Computed values

Formula  Case  Theory  Remark  Result
amorphous In-Ga-Zn oxide (In:Ga:Zn = 1:3:2)  O atom (neighbours Ga at 1.84 Å (which has 4 O), Ga at 1.84 Å (4 O), Zn at 1.99 Å (4 O)), defect-free, quenched sample 8, 1 eV broadening, energy scale calibrated to ZnO's measured peak  r2SCAN with a full core hole  not checked against measurements; a learned potential made the glass  O K-edge XAS peak cross-section (1st of 2 peaks) 1.08 Mb; X-ray absorption cross-section σ at the 2nd of 2 O K-edge peaks 0.99 Mb
a-Ga-Zn-O (cation ratio Ga:Zn = 1:1)  O atom (neighbours Ga at 1.85 Å (which has 4 O), Ga at 1.96 Å (5 O), Zn at 2.01 Å (4 O), Ga at 2.18 Å (5 O)), pristine, quenched model 5, 1 eV broadening, energies calibrated against the measured ZnO peak  r2SCAN with a full core hole  not checked against measurements; a learned potential made the glass  O K-edge XAS peak cross-section (1st of 3 peaks) 1.05 Mb; X-ray absorption cross-section σ at the 2nd of 3 O K-edge peaks 1.01 Mb; oxygen K-edge X-ray absorption cross section at peak 3 of 3 0.38 Mb
low-density a-InGaZnO₄ model with ρ = 5.53 g·cm⁻³  O atom (neighbours Ga at 1.87 Å (which has 4 O), Zn at 1.89 Å (4 O), In at 2.06 Å (5 O); 3.23 Å from the defect) at an O vacancy (charge 0; the missing O was bonded to 1 Ga and 3 Zn; nearest metals Zn at 1.7 Å, Ga at 1.8 Å, Zn at 2.2 Å, Zn at 3.3 Å and Zn at 3.5 Å), broadened by 1 eV, energy scale aligned to the experimental peak of ZnO  r2SCAN with a full core hole  not checked against measurements; a learned potential made the glass  O K-edge XAS peak cross-section (1st of 3 peaks) 0.87 Mb; X-ray absorption cross-section σ at the 2nd of 3 O K-edge peaks 0.78 Mb; oxygen K-edge X-ray absorption cross section at peak 3 of 3 0.81 Mb
In-Ga-Zn oxide (amorphous, 5:1:6 metal atomic ratio)  O atom (neighbours Zn at 1.96 Å (which has 4 O), Zn at 2.02 Å (4 O), Zn at 2.08 Å (3 O), In at 2.26 Å (6 O); 2.35 Å from the defect) at an O vacancy (charge 0; the missing O was bonded to 4 Zn; nearest metals Zn at 1.6 Å, Zn at 1.6 Å, Zn at 1.7 Å, Zn at 2.1 Å and Ga at 3.5 Å), broadened by 1 eV, energy scale aligned to the experimental peak of ZnO  r2SCAN with a full core hole  not checked against measurements; a learned potential made the glass  O K-edge XAS peak cross-section (1st of 3 peaks) 1.38 Mb; X-ray absorption cross-section σ at the 2nd of 3 O K-edge peaks 0.61 Mb; oxygen K-edge X-ray absorption cross section at peak 3 of 3 0.47 Mb
a-In-Zn-O (cation ratio In:Zn = 5:1)  O atom (neighbours In at 2.06 Å (which has 5 O), Zn at 2.10 Å (4 O), Zn at 2.15 Å (5 O), In at 2.29 Å (5 O); 2.8 Å from the defect) at an O vacancy (charge +2; the missing O was bonded to 2 In and 1 Zn; nearest metals Zn at 2.3 Å, In at 2.5 Å, In at 2.9 Å, Zn at 3.2 Å and In at 3.2 Å), broadened by 1 eV, energy scale aligned to the experimental peak of ZnO  r2SCAN with half a core hole  not checked against measurements; a learned potential made the glass  O K-edge XAS peak cross-section (1st of 4 peaks) 1.22 Mb; X-ray absorption cross-section σ at the 2nd of 4 O K-edge peaks 0.88 Mb; oxygen K-edge X-ray absorption cross section at peak 3 of 4 0.63 Mb; photoabsorption cross-section σ at O K-edge peak 4 of 4 0.53 Mb
In-Ga-Zn oxide (amorphous, 1:2:1 metal atomic ratio)  O atom (neighbours Ga at 1.85 Å (which has 4 O), In at 2.01 Å (5 O), In at 2.09 Å (5 O)), pristine, quenched model 5, 1 eV broadening, energies calibrated against the measured ZnO peak  r2SCAN with a full core hole  not checked against measurements; a learned potential made the glass  O K-edge XAS peak cross-section (1st of 4 peaks) 0.88 Mb; X-ray absorption cross-section σ at the 2nd of 4 O K-edge peaks 0.90 Mb; oxygen K-edge X-ray absorption cross section at peak 3 of 4 0.59 Mb; photoabsorption cross-section σ at O K-edge peak 4 of 4 0.42 Mb
a-In-Ga-O (cation ratio In:Ga = 1:5)  O atom (neighbours Ga at 1.86 Å (which has 4 O), Ga at 1.90 Å (5 O), Ga at 1.90 Å (5 O)), pristine, quenched model 6, 1 eV broadening, energies calibrated against the measured ZnO peak  r2SCAN with a full core hole  not checked against measurements; a learned potential made the glass  O K-edge XAS peak cross-section (1st of 2 peaks) 0.99 Mb; X-ray absorption cross-section σ at the 2nd of 2 O K-edge peaks 1.39 Mb
amorphous In-Ga-Zn oxide (In:Ga:Zn = 3:1:1)  O atom (neighbours In at 2.10 Å (which has 5 O), In at 2.12 Å (5 O), In at 2.16 Å (6 O)), defect-free, quenched sample 8, 1 eV broadening, energy scale calibrated to ZnO's measured peak  r2SCAN with half a core hole  not checked against measurements; a learned potential made the glass  O K-edge XAS peak cross-section (1st of 3 peaks) 0.90 Mb; X-ray absorption cross-section σ at the 2nd of 3 O K-edge peaks 0.85 Mb; oxygen K-edge X-ray absorption cross section at peak 3 of 3 0.96 Mb
In-Ga-Zn oxide (amorphous, 3:2:1 metal atomic ratio)  O atom (neighbours Ga at 1.92 Å (which has 5 O), In at 2.09 Å (5 O), In at 2.16 Å (6 O), In at 2.47 Å (5 O); 3.69 Å from the defect) at an O vacancy (charge +2; the missing O was bonded to 2 In and 2 Ga; nearest metals In at 2.2 Å, Ga at 2.2 Å, Ga at 2.3 Å, In at 2.4 Å and In at 3.0 Å), broadened by 1 eV, energy scale aligned to the experimental peak of ZnO  r2SCAN with half a core hole  not checked against measurements; a learned potential made the glass; includes a lasting rearrangement of the glass  O K-edge XAS peak cross-section (1st of 3 peaks) 0.57 Mb; X-ray absorption cross-section σ at the 2nd of 3 O K-edge peaks 1.25 Mb; oxygen K-edge X-ray absorption cross section at peak 3 of 3 0.44 Mb
a-Ga-Zn-O (cation ratio Ga:Zn = 1:2)  O atom (neighbours Ga at 1.84 Å (which has 4 O), Zn at 1.89 Å (4 O), Zn at 1.94 Å (4 O)), pristine, quenched model 5, 1 eV broadening, energies calibrated against the measured ZnO peak  r2SCAN with a full core hole  not checked against measurements; a learned potential made the glass  O K-edge XAS peak cross-section (1st of 3 peaks) 1.05 Mb; X-ray absorption cross-section σ at the 2nd of 3 O K-edge peaks 1.09 Mb; oxygen K-edge X-ray absorption cross section at peak 3 of 3 0.43 Mb
a-Ga-Zn-O (cation ratio Ga:Zn = 2:1)  O atom (neighbours Ga at 1.87 Å (which has 4 O), Ga at 1.91 Å (4 O), Zn at 2.02 Å (4 O)), pristine, quenched model 8, 1 eV broadening, energies calibrated against the measured ZnO peak  r2SCAN with a full core hole  not checked against measurements; a learned potential made the glass  O K-edge XAS peak cross-section (1st of 2 peaks) 1.23 Mb; X-ray absorption cross-section σ at the 2nd of 2 O K-edge peaks 0.45 Mb
In-Ga-Zn oxide (amorphous, 10:1:1 metal atomic ratio)  O atom (neighbours Ga at 1.81 Å (which has 4 O), Zn at 1.88 Å (4 O), In at 2.15 Å (5 O); 3.6 Å from the defect) at an O vacancy (charge 0; the missing O was bonded to 2 In and 1 Ga; nearest metals In at 1.7 Å, Ga at 1.8 Å, In at 2.6 Å, Zn at 3.7 Å and Ga at 3.8 Å), broadened by 1 eV, energy scale aligned to the experimental peak of ZnO  r2SCAN with half a core hole  not checked against measurements; a learned potential made the glass  O K-edge XAS peak cross-section (1st of 2 peaks) 1.10 Mb; X-ray absorption cross-section σ at the 2nd of 2 O K-edge peaks 0.90 Mb
a-In-Ga-O (cation ratio In:Ga = 2:1)  O atom (neighbours Ga at 1.81 Å (which has 4 O), Ga at 2.00 Å (5 O), In at 2.19 Å (6 O)), pristine, quenched model 1, 1 eV broadening, energies calibrated against the measured ZnO peak  r2SCAN with half a core hole  not checked against measurements; a learned potential made the glass  O K-edge XAS peak cross-section (1st of 2 peaks) 1.18 Mb; X-ray absorption cross-section σ at the 2nd of 2 O K-edge peaks 0.87 Mb
a-In-Zn-O (cation ratio In:Zn = 2:1)  O atom (neighbours Zn at 2.01 Å (which has 4 O), In at 2.11 Å (5 O), In at 2.20 Å (5 O), In at 2.32 Å (4 O); 3.29 Å from the defect) at an O vacancy (charge 0; the missing O was bonded to 3 In; nearest metals In at 1.4 Å, In at 2.1 Å, In at 2.4 Å, In at 3.3 Å and In at 3.3 Å), broadened by 1 eV, energy scale aligned to the experimental peak of ZnO  r2SCAN with half a core hole  not checked against measurements; a learned potential made the glass  peak photoabsorption cross section in the single-peaked O K-edge spectrum 1.19 Mb
a-In-Zn-O (cation ratio In:Zn = 1:5)  O atom (neighbours Zn at 1.90 Å (which has 4 O), Zn at 1.90 Å (4 O), In at 2.09 Å (6 O)), pristine, quenched model 3, 1 eV broadening, energies calibrated against the measured ZnO peak  r2SCAN with a full core hole  not checked against measurements; a learned potential made the glass  O K-edge XAS peak cross-section (1st of 3 peaks) 0.79 Mb; X-ray absorption cross-section σ at the 2nd of 3 O K-edge peaks 0.86 Mb; oxygen K-edge X-ray absorption cross section at peak 3 of 3 0.38 Mb
In-Ga-Zn oxide (amorphous, 1:4:1 metal atomic ratio)  mean spectrum of 8 random O atoms, pristine, quenched model 2, 1 eV broadening, energies calibrated against the measured ZnO peak  LAK with a full core hole on r2SCAN geometries  not checked against measurements; a learned potential made the glass  peak photoabsorption cross section in the single-peaked O K-edge spectrum 1.08 Mb
a-In-Ga-O (cation ratio In:Ga = 1:2)  O atom (neighbours Ga at 1.84 Å (which has 5 O), In at 2.16 Å (6 O), In at 2.30 Å (6 O)), pristine, quenched model 4, 1 eV broadening, energies calibrated against the measured ZnO peak  r2SCAN with a full core hole  not checked against measurements; a learned potential made the glass  O K-edge XAS peak cross-section (1st of 2 peaks) 1.03 Mb; X-ray absorption cross-section σ at the 2nd of 2 O K-edge peaks 0.92 Mb
amorphous In-Ga oxide (In:Ga = 3:1)  O atom (of a hydroxyl; neighbours Ga at 2.08 Å (which has 6 O), In at 2.14 Å (5 O), Ga at 2.16 Å (5 O); H at 0.992 Å; 0.99 Å from the defect) at interstitial H (charge +1; as a hydroxyl; nearest metals In at 2.6 Å, Ga at 2.6 Å, Ga at 2.7 Å, In at 2.9 Å and In at 2.9 Å), 1 eV broadening, energy scale calibrated to ZnO's measured peak  LAK with a full core hole on r2SCAN geometries  not checked against measurements; a learned potential made the glass  O K-edge XAS peak cross-section (1st of 2 peaks) 1.75 Mb; X-ray absorption cross-section σ at the 2nd of 2 O K-edge peaks 0.82 Mb
a-Ga-Zn-O (cation ratio Ga:Zn = 1:5)  O atom (neighbours Ga at 1.85 Å (which has 5 O), Zn at 1.89 Å (4 O), Zn at 1.97 Å (4 O), Zn at 2.14 Å (4 O)), pristine, quenched model 6, 1 eV broadening, energies calibrated against the measured ZnO peak  LAK with a full core hole on r2SCAN geometries  not checked against measurements; a learned potential made the glass  O K-edge XAS peak cross-section (1st of 2 peaks) 1.16 Mb; X-ray absorption cross-section σ at the 2nd of 2 O K-edge peaks 0.55 Mb
In-Ga-Zn oxide (amorphous, 4:2:3 metal atomic ratio)  O atom (neighbours Ga at 1.91 Å (which has 5 O), Ga at 2.13 Å (5 O), Ga at 2.23 Å (5 O), In at 2.25 Å (5 O)), pristine, quenched model 6, 1 eV broadening, energies calibrated against the measured ZnO peak  r2SCAN with half a core hole  not checked against measurements; a learned potential made the glass  O K-edge XAS peak cross-section (1st of 3 peaks) 1.44 Mb; X-ray absorption cross-section σ at the 2nd of 3 O K-edge peaks 0.74 Mb; oxygen K-edge X-ray absorption cross section at peak 3 of 3 1.02 Mb
amorphous In-Ga-Zn oxide (In:Ga:Zn = 4:1:1)  O atom (neighbours Ga at 1.80 Å (which has 4 O), In at 2.08 Å (5 O), In at 2.11 Å (6 O)), defect-free, quenched sample 5, 1 eV broadening, energy scale calibrated to ZnO's measured peak  r2SCAN with a full core hole  not checked against measurements; a learned potential made the glass  O K-edge XAS peak cross-section (1st of 2 peaks) 1.15 Mb; X-ray absorption cross-section σ at the 2nd of 2 O K-edge peaks 0.82 Mb
In-Ga-Zn oxide (amorphous, 2:1:2 metal atomic ratio)  O atom (neighbours Ga at 1.93 Å (which has 5 O), Zn at 2.00 Å (4 O), In at 2.10 Å (5 O)), pristine, quenched model 7, 1 eV broadening, energies calibrated against the measured ZnO peak  r2SCAN with a full core hole  not checked against measurements; a learned potential made the glass  O K-edge XAS peak cross-section (1st of 3 peaks) 0.91 Mb; X-ray absorption cross-section σ at the 2nd of 3 O K-edge peaks 0.78 Mb; oxygen K-edge X-ray absorption cross section at peak 3 of 3 0.58 Mb
amorphous In-Zn oxide (In:Zn = 1:2)  O atom (of a hydroxyl; neighbours Zn at 2.05 Å (which has 4 O), Zn at 2.23 Å (4 O), In at 2.29 Å (6 O), Zn at 2.44 Å (5 O); H at 0.972 Å; 0.97 Å from the defect) at interstitial H (charge +1; as a hydroxyl; nearest metals Zn at 2.4 Å, Zn at 2.6 Å, Zn at 2.6 Å, In at 2.7 Å and Zn at 2.8 Å), 1 eV broadening, energy scale calibrated to ZnO's measured peak  r2SCAN with a full core hole  not checked against measurements; a learned potential made the glass  O K-edge XAS peak cross-section (1st of 2 peaks) 1.37 Mb; X-ray absorption cross-section σ at the 2nd of 2 O K-edge peaks 0.45 Mb